Calculated properties

Within hybrid DFT (HSE06), SnZnZrMg [P-1, #2] is found to have a density of electronic states g(E) within roughly 0.4 eV on either side of the Fermi level of 0.294 states/eV per atom.